crystal  space group  theory  result
tetragonal AlKTe$_{2}$  I4/mcm  r2SCAN+rVV10  rms displacement along one axis at 0 K (K) 0.067 Å; rms displacement along one axis at 0 K (Al) 0.055 Å; rms displacement along one axis at 0 K (Te) 0.042 Å
RhAsP  P21/c  r²SCAN  rms displacement along one axis at 0 K (Rh) 0.030 Å; rms displacement along one axis at 0 K (As) 0.035 Å; rms displacement along one axis at 0 K (P) 0.042 Å
cubic Ba$_{2}$FeO$_{6}$Ru  Fm-3m  r2SCAN+U  rms displacement along one axis at 0 K (Ba) 0.034 Å; rms displacement along one axis at 0 K (Fe) 0.041 Å; rms displacement along one axis at 0 K (Ru) 0.029 Å; rms displacement along one axis at 0 K (O) 0.057 Å
rhombohedral CrNaSSe  R3m  r²SCAN  rms displacement along one axis at 0 K (Na) 0.069 Å; rms displacement along one axis at 0 K (Cr) 0.042 Å; rms displacement along one axis at 0 K (Se) 0.040 Å; rms displacement along one axis at 0 K (S) 0.050 Å